Crystal & Space group & System & Method & Remark & Calculated band gap [eV] \\
\hline
Hf2ZrSe4Te2 & P3m1 & - & rVV10+SOC & - & 0.00 \\
C3A & I4/mmm & - & DD-RSH-CAM & - & 6.02 \\
Sn2CdS2Se & P3m1 & - & GGA-PBEsol & doubtful: the gap is so narrow that the bands may be crossed or inverted & 0.02 \\
magnesium cadmium zinc oxide Mg2CdZnO4 & P-42m & - & HSE & - & 3.01 \\
Ga2Al3P3As2 & R3m & +1% biaxial strain in the (0001) plane & HSEsol & - & 1.88 \\
AlBPSb & P3m1 & - & HSE & - & 1.26 \\
hafnium tantalum niobium carbide HfTa2NbC4 & Pmmm & same cell size and shape as VTa2NbC4 & HSE & - & 0.00 \\
Bi5SbWO12 & P1 & - & GGA-PBEsol & - & 2.02 \\